Calculated properties

Q: What does HSE give for Cl on O's site next to a vacancy of O in monoclinic ZrO2 [P21/c] (charge 0, spin 1/2, on the O site with 3 Zr at a mean 2.09 Å and the O site with 3 Zr at a mean 2.09 Å, about C1 symmetry, nucleus: Zr with 7 O at 2.07 to 2.27 Å, 3.09 Å from the atom with the most spin) (remark: hardly checked against measurements for such a metal; the orbital term is left out, and may be large; the isotropic part lacks core polarization)?
A: The axial ⁹¹Zr hyperfine coupling b (A∥ = a + 2b) is -7.17 MHz.

Q: What does PBE0-D3(BJ) on r2SCAN+rVV10 geometries give for the reaction Zn-O + H2 → Zn-H + H-O of one molecule with one Zn-O bond in InGaZnO4 in non-crystalline form (one site chosen for a low-lying TS, bond length 1.97 Å, attacked Zn neighbors: 4 O, leaving O neighbors: 2 Zn + 2 In, angles to the bond: 84°, 113°, 166°) (remark: a learned potential made the glass)?
A: The calculated gap of the cell at Γ (before the molecule comes) is 3.34 eV and the calculated gap of the cell at Γ (with the molecule beside it, before it reacts) is 3.40 eV.

Task: estimate the r2SCAN+rVV10 result for Sb_2/MgO(100) (clean surface) (best structure from the search, no reaction with the substrate) (remark: this method missed its lab check; the flat form isn't level).
Answer: binding energy per atom against isolated adatoms (positive if bound) 1.10 eV, energy to detach one atom as an isolated adatom 2.19 eV and binding energy per atom against free atoms (positive if bound) 1.77 eV

Task: estimate the HSE06 (partly with r2SCAN force constants) + T-matrix and Boltzmann transport result for an interstitial Cu atom (Cu_i) in monoclinic hafnium oxide (+1 charge state, excluding phonon scattering by free carriers, isotropic average) (remark: the same calculation in r2SCAN missed its lab check on dopants that give free carriers; the defect's scattering is probably a little low; the host's anharmonic force constants fit less well than usual; rough, as an atom is too loosely held to be harmonic).
Answer: threshold defect concentration (lowering the lattice thermal conductivity at 300 K by 10%) 6.2e+19 cm⁻³

Q: What does r²SCAN give for an O atom (bonded to 2 In, 1 Ga and 1 Zn; 3.71 Å from the defect) at an O vacancy with one H 2.3 Å away (charge -1; as H on metal; the missing O was bonded to 3 In and 1 Ga; the metals nearest to the vacant site are Ga at 1.8 Å, In at 2.1 Å, In at 2.3 Å, In at 2.7 Å and Zn at 3.0 Å) in amorphous In-Ga-Zn oxide (In:Ga:Zn = 3:1:2) (remark: not checked against measurements; a learned potential made the glass; the structure isn't a minimum in HSE06; it may ionize in a larger cell; metals trap two of the electrons, and in HSE06 such forms are almost never as stable as charge +1; without the cell's charged background, about 0.2 eV higher per unit of positive charge; with the core hole its sign may differ)?
A: The initial-state O 1s binding-energy shift (relative to its element's mean in the defect-free film) is 0.28 eV and the initial-state O 1s binding-energy shift (relative to the same atom without the defect) is -0.07 eV.

Q: What does harmonic transition-state theory on rev-vdW-DF2 give for the reaction RuCl2(CO)3* → RuCl2(CO)2* + CO* on Ru/Si-terminated CsCl-type RuSi(110) precovered with 16.5 Ru per nm² (supercell area of 0.97 nm²) (remark: this method missed its lab check on clean surfaces' barriers; the program warned about an electronic state; an adsorbed state may be short-lived; it may split as it lands; the surface itself rearranges; may be too fast, as any rise to the separated fragments isn't counted)?
A: The log10 of the forward rate constant in s⁻¹ (200 °C) is 8.7, the log10 of the forward rate constant in s⁻¹ (300 °C) is 9.4 and the log10 of the forward rate constant in s⁻¹ (400 °C) is 9.8.

Task: estimate the r2SCAN+rVV10 result for SiMe3(NMe2) adsorbed on bare diamond(100), with symmetric dimers (2×1) (adsorbed without dissociation, 0.99/nm²) (remark: a lower magnetic state wasn't used; at best metastable, as a reacted form is lower in r2SCAN+rVV10).
Answer: net Bader charge on the adsorbate 0.04 e and vacuum level shift on adsorption -0.43 eV

Q: What does HSE06 ΔSCF give for a C atom (bonded to 4 Si at 1.86 to 1.89 Å; 2.2 Å from the defect's centre; 6.8 Å into the 4H-SiC from the interface) at interstitial H (charge -1; 6.8 Å into the 4H-SiC from the interface) in a stack of nitrided SiO2 on 4H-SiC(11-20) (remark: atoms' shifts narrowly missed their lab check; one small model of the interface)?
A: The core-level C 1s binding-energy shift (relative to the mean line inside the 4H-SiC without the defect) is -0.72 eV.

Task: estimate the harmonic transition-state theory on r2SCAN+rVV10//rev-vdW-DF2 result for the reaction CH2N* → CH2* + N* on Al/Cu-terminated θ-CuAl2(101) (remark: the same calculation in rev-vdW-DF2 missed its lab check on barriers; the surface itself rearranges; a lower minimum than the products' lies just after the saddle).
Answer: log10 of the backward rate constant in s⁻¹ (300 °C, per site at unit coverages) -2.6

Q: What does r²SCAN give for an O atom (bonded to 2 Ga and 2 Zn; to 1 Ga and 2 Zn without the defect; 2.64 Å from the defect) at interstitial H (charge -1; as H on metal; nearest metals Zn at 1.6 Å, Zn at 1.8 Å, Ga at 2.5 Å, Zn at 3.1 Å and Zn at 3.3 Å) in amorphous oxide with a metal composition of In:Ga:Zn = 1:3:6 (remark: such values missed their lab check; a learned potential made the glass; usually not the lowest form at this charge)?
A: The quadrupole coupling C_Q of ¹⁷O is -2.24 MHz and the field-gradient asymmetry η is 0.54.

Q: What does HSE06 on r2SCAN geometries give for cubic ZnS (F-43m) doped with I on 6.25% of the S sites (1.6×10²¹ cm⁻³) (periodic charge-neutral doping, pristine r2SCAN lattice constants, SOC not included) (remark: not checked against measurements)?
A: The Fermi level above the conduction band edge (undoped host with as many electrons in rigid bands) is 1.219 eV and the density of states at the Fermi level (undoped host with as many electrons in rigid bands) is 6.5e+21 per eV per cm³.

Task: estimate the LAK on r2SCAN geometries result for F-43m AlP containing 7.6×10²⁰ cm⁻³ of S_P defects (3.12% of P sites) (periodic charge-neutral doping, pristine r2SCAN lattice constants, SOC not included) (remark: the same calculation in HSE06 missed its lab check).
Answer: calculated change in the band gap (undoped host with as many electrons in jellium) -0.004 eV, optical effective mass (undoped host with as many electrons in jellium) 0.450 m_e and unscreened plasma energy (undoped host with as many electrons in jellium) 1.53 eV

Q: What does HSE06 on r2SCAN geometries give for Ge (Fd-3m) doped with 1.56 at.% substitutional Cd (6.8×10²⁰ cm⁻³) (periodic charge-neutral doping, pristine r2SCAN lattice constants, SOC not included, using the L-valley conduction band edge) (remark: not checked against measurements)?
A: The Fermi level below the valence band edge (undoped host with as many holes in rigid bands) is 0.489 eV and the density of states at the Fermi level (undoped host with as many holes in rigid bands) is 4.7e+21 per eV per cm³.

Q: What does r2SCAN+rVV10 give for the etch step (*Si)2(*SiI)SiI + H2O(g) → (*Si)2SiI(OH) + *SiHI (H2O breaking the Si-Si dimer bond) on silicon (100) surface in the 2×1 reconstruction with one iodine atom at each end of every dimer (cell area 1.18 nm²) (remark: includes the strain of a crowded layer; its k-points omit Γ, so the gap may be too wide)?
A: The highest occupied level of the slab (before the step, relative to vacuum) is -5.53 eV and the lowest unoccupied level of the slab (before the step, relative to vacuum) is -4.13 eV.

Q: What does GGA-PBEsol give for a 6-atom Sn cluster on monolayer h-BN (lowest form found, unreacted with the surface) (remark: the same calculation in r2SCAN+rVV10 missed its lab check; the program warned about an electronic state)?
A: The binding energy per atom against free atoms (positive if bound) is 2.93 eV.

Q: What does r²SCAN give for InAlP2 (space group P-4m2) in which Be replaces 3.12% of the Al atoms (3.4×10²⁰ cm⁻³) (ordered alloy supercell, periodic charge-neutral doping, pristine r2SCAN lattice constants, SOC not included) (remark: the same calculation in HSE06 missed its lab check)?
A: The optical effective mass (undoped host with as many holes in rigid bands) is 0.589 m_e and the unscreened plasma energy (undoped host with as many holes in rigid bands) is 0.893 eV.

Q: What does r²SCAN give for a C substitutional on Si neighboring an interstitial H atom (C_Si–H_i) in zinc-blende Si0.5Ge0.5 (ordered compound, not a random alloy, M_tot(q = +1) = 0 μB, M_tot(q = 0) = 1 μB) (remark: the same atoms are lower as another defect; one charge would lose its carrier to a band; such energies were too low in their lab check)?
A: The vertical emission energy if radiative (electron capture at charge +1) is 0.74 eV.

Q: What does r2SCAN+rVV10 give for the reaction La-O-H* + ZrCl4 → La-O-ZrCl3* + HCl (next cycle's ligand exchange; following O-H* + LaCp3 → O-La(C5H5)2* + CpH and then O-La(C5H5)2* + H2O → O-La(C5H5)(OH)* + CpH and then O-La(C5H5)(OH)* + H2O → O-La(OH)2* + CpH; the grafted La is bonded to two O and two OH of the surface) on α-cristobalite SiO2(101) with a single-silanol density of 4.9 nm⁻² (cell area 1.63 nm²) (remark: not checked against measurements; the starting surface has a lower form)?
A: The adsorption energy before reaction (negative if bound) is -2.26 eV, the reaction energy (from the separated reactants to the separated products) is -0.79 eV, the reaction energy (from the separated reactants to the separated products, at the best site found) is -1.13 eV, the reaction energy (from the separated reactants to the adsorbed products, before desorption) is -1.13 eV and the desorption energy of the gaseous product is 0.34 eV.

Task: estimate the LDA result for a parallel bilayer of H-WTe2 on HfS2 sliding from AbC AbA to AbC BcB stacking (sites lettered from the bottom, anions in capitals, strained to a common lattice) (remark: not checked against measurements; rough, as the gap is nearly or fully closed; the LDA lacks long-range dispersion).
Answer: interlayer binding energy (in AbC AbA stacking) 14.61 meV/Å²

Q: What does a mean-field microkinetic model on r2SCAN+rVV10//rev-vdW-DF2 (worse than guessing on published processes) give for the thermal ALD cycle RhH(CO)4 / purge / (CH3)3CNH2 / purge for Rh on Rh(111) (doses: 10 Pa for 2 s then 100 Pa for 10 s, with 5 s purges) (remark: this model missed its lab check; the model has no sink for the precursor's carbon, so any that stays limits growth; the slab's lower magnetic state isn't used; unlimited, CVD-like growth from an endless supply of gas)?
A: The net Rh growth per cycle (100 °C) is 1.5 atoms/nm².

Task: estimate the HSE06-D3(BJ)//r2SCAN+rVV10 result for the reaction F* + H* → HF(g) (recombinative desorption) at two bonded surface atoms (Ge-F and Sn-H) on Ge(110) surface with its remaining dangling bonds terminated by H (1.36 nm² supercell) (remark: r2SCAN+rVV10 missed its lab check on barriers).
Answer: activation barrier 2.05 eV and reverse barrier (from the adsorbed products) 1.12 eV

Task: estimate the r2SCAN on HSE06 geometries result for F on O's site next to F on O's site in ZrSiO4 [I41/amd] (charge +1, spin 1/2, about C2 symmetry, nucleus: O with 1 Si at 1.61 Å and 2 Zr at 2.14 to 2.20 Å, 2.14 Å from the atom with the most spin, mean of 2 alike) (remark: this charge is never the stable one).
Answer: net spin on the atom (in its Voronoi cell) 0.044 electrons

Task: estimate the r2SCAN on r2SCAN+rVV10 geometries result for a Cl atom (bonded to 2 In of the surface) of reacted Cl2 (split into Cl (on O) and Cl (on In)) on adsorbate-free In2O3(111) in the bixbyite structure (adsorbed at a surface density of 0.56 × 10¹⁴ per cm²) (remark: other products may be lower).
Answer: Bader charge of Cl (ground state) -0.67 e, Bader charge of Cl (with the core hole, counting its charge) 0.03 e and adsorbate's gain of Bader electrons with the core hole (which overstates the charge transfer) 0.29

Task: estimate the HSE result for single Co adatom on a freestanding 1T-SnS2 monolayer (remark: the adatom has sunk in, nearly as a split interstitial; such values missed their lab check).
Answer: transition level above valence band (+1/0) 1.69 eV, transition level below conduction band (+1/0) 0.83 eV and transition level relative to the vacuum level (+1/0) -5.75 eV

Q: What does transition-state theory with Eckart tunneling on PW6B95-D3(BJ)//ωB97X-D3(BJ) give for the gas-phase abstraction Ru(EtCp)(dmpd) + F → Ru(CH3C(CH2)CHC(CH2)CH2)(EtCp) + HF (dmpd: 2,4-dimethylpentadienyl) (remark: not checked against measurements; in ωB97M-V at 300 °C it's limited by collisions, so only an upper bound; overstated, as the saddle lies below the reactants)?
A: The log10 of the rate constant in cm³ molecule⁻¹ s⁻¹ (100 °C, high-pressure limit) is -9.3, the log10 of the rate constant in cm³ molecule⁻¹ s⁻¹ (200 °C, high-pressure limit) is -9.2, the log10 of the rate constant in cm³ molecule⁻¹ s⁻¹ (300 °C, high-pressure limit) is -9.2 and the log10 of the rate constant in cm³ molecule⁻¹ s⁻¹ (400 °C, high-pressure limit) is -9.2.

Q: What does CCSD(T)//ωB97X-D3(BJ) give for the gas-phase oxidative addition Ru(CO)3 + HBr → RuHBr(CO)3 (remark: the same calculation in ωB97M-V missed its lab check on transition metals' reaction enthalpies)?
A: The reaction enthalpy at 298 K is -227.0 kJ/mol.

Task: estimate the HSE result for vacant O site in amorphous Sn–Zn oxide (Sn:Zn = 1:2) (remark: a learned potential made the glass; probably too shallow; leaves out levels buried in the valence band; some of its traps are shallow in r2SCAN, and may ionise in a larger cell).
Answer: standard deviation over sites of the filled Kohn-Sham defect level (charge 0) 0.35 eV

Q: What does PBE0-D3(BJ)/SMD//B3LYP-D4 give for the oxidation of the Si-Ge bond in the SiGe cluster model Si(GeH3)(SiH3)(OH)-GeH3 by aqueous peracetic acid (microsolvated by 3 additional H2O, c(etchant) = 1 mol/L, oxidation in multiple steps) (remark: this method missed its lab check; a structure keeps a stray imaginary mode)?
A: The Gibbs energy of the product complex relative to the separated reactants (25 °C) is -415.3 kJ/mol.

Task: estimate the PBEsol + non-self-consistent spin-orbit coupling on rescaled r2SCAN geometries result for a freestanding 0.59-nm-thick (001)-oriented thin film of tantalum arsenide [I41md, No. 109] (asymmetric slab of 4 atomic layers, ordered F adlayer (8.4 atoms/nm²) on the Ta-terminated top surface, 300 K, transport along the higher-conductivity in-plane <100> direction) (remark: not checked against measurements).
Answer: ballistic conductance per width 4.37 G₀/nm, ballistic conductance per cross-sectional area 0.582 ×10¹⁵ S/m², ratio to the bulk's ballistic conductance per area 17.6 and ratio to the bulk's conductivity (at the same constant relaxation time) 17.7

Q: What does r2SCAN-D4//ωB97X-D3(BJ) give for the product complex for the gas-phase protonolysis reaction PtF6 + HBr → PtBrF5 + HF (multiplicity = 3) (remark: not checked against measurements; strong spin-orbit coupling is left out)?
A: The enthalpy at 298 K relative to the separated reactants is -126.4 kJ/mol.

Task: estimate the HSE06 ΔSCF on r2SCAN geometries result for a Zn atom (with a share of the trapped electrons; neighbours O at 1.98, 2.02 and 2.10 Å; nearest metal Ga at 2.47 Å; 1.61 Å from the defect) at an O vacancy with one H 3.9 Å away (charge -1; as H on metal; the missing O was bonded to 1 Ga and 3 Zn; the metals nearest to the vacant site are Ga at 1.6 Å, Zn at 1.6 Å, Ga at 2.0 Å, Ga at 3.2 Å and Ga at 3.3 Å) in amorphous oxide with a metal composition of In:Ga:Zn = 1:3:2 (remark: not checked against measurements; a learned potential made the glass; it may ionize in a larger cell; metals trap two of the electrons, and in HSE06 such forms are almost never as stable as charge +1; without the cell's charged background, about 0.2 eV higher per unit of positive charge).
Answer: core-level Zn 2p binding-energy shift (relative to its element's mean in the defect-free film) -0.61 eV

Task: estimate the r²SCAN result for diffusion of the interstitial N along the (211) twin boundary in C11b WSi2 (remark: not checked against measurements).
Answer: segregation energy from the same defect in bulk WSi2 (negative if bound) -2.25 eV